Simulation summary

According to r²SCAN+rVV10, the band of the symmetric C-H stretch of CH3 bonded to Si (2 modes per cell) at the reacting site after the step N-H* + SiMe3Cl → N-SiMe2Cl* + CH4 on β-Si3N4(0001) with 6.0 NH2 and 6.0 NH per nm² (1.5 nm² cell) (remark: such values missed their lab check in r2SCAN+rVV10; the product may have lower forms) has a harmonic vibrational frequency (intensity-weighted average) of 3015 cm⁻¹, an anharmonic frequency (Morse estimate) of 2888 cm⁻¹ and a harmonic frequency with H replaced by D of 2166 cm⁻¹.
At the ωB97X-D3(BJ) level, gaseous IrI2⁻ (triplet, anion of: iridium diiodide) shows a mode 1 harmonic frequency (4 modes sorted low to high) of 47 cm⁻¹, a mode 2 harmonic frequency (4 modes sorted low to high) of 47 cm⁻¹, a mode 3 harmonic frequency (4 modes sorted low to high) of 159 cm⁻¹ and a mode 4 harmonic frequency (4 modes sorted low to high) of 218 cm⁻¹.